DFT results

monoclinic HfO2 (space group P21/c), Ta_Hf, spin-polarized, total moment 0 μB at charge state +1 and 1 μB at charge state 0
functional: HISS
remark: such values missed their lab check
reorganization energy in charge state +1, from the optimized geometry of charge state 0: 0.97 eV
Huang-Rhys parameter for charge state +1, from the relaxed geometry of charge state 0: 15
ħω_eff, charge state q = +1, along the +1/0 configuration coordinate: 58 meV
reorganization energy in charge state 0, from the optimized geometry of charge state +1: 0.96 eV
Huang-Rhys parameter for charge state 0, from the relaxed geometry of charge state +1: 16
ħω_eff, charge state q = 0, along the +1/0 configuration coordinate: 56 meV